Calculations on rhombohedral SrLaAsS(11-20) surface in R3m, no. 160 (8.6-Å-thick slab) with DFT-PBEsol yield an electron affinity of 2.82 eV. With PET-MAD-S 1.6 (machine-learned potential), we obtain for orthorhombic ordered In0.2Ga0.8P0.6As0.4 in Imm2, no. 44 an incompressibility of 68 GPa. Calculations on rhombohedral La2PbI2 in R-3m, no. 166 with r2SCAN+D3(BJ) yield a calculated largest energy gap near the Fermi level of 0.497 eV and a calculated HOMO-LUMO gap of 0.497 eV. With DFT-PBEsol, we obtain for the (11-20) surface of Ru2RhCo3 in P3m1 (6.6 Å film) a mean nearest-neighbour distance of 2.431 Å, a slab thickness between the outermost nuclei of 5.222 Å and a shortest nearest-neighbor distance of 2.329 Å.